* non-crystalline InGaZnO4 formed by cooling at 3 kelvin per picosecond, O atom (bonded to 2 In, 1 Ga and 1 Zn; 3.91 Å from the defect) at an O vacancy (charge 0; the missing O was bonded to 1 In, 1 Ga and 2 Zn; nearest metals Zn at 1.4 Å, Zn at 1.7 Å, In at 2.3 Å, Ga at 2.7 Å and Ga at 3.1 Å): HSE06 on r²SCAN geometries (remark: such values missed their lab check; a learned potential made the glass; includes a lasting rearrangement of the glass) ¹⁷O NMR quadrupolar coupling parameter C_Q -1.86 MHz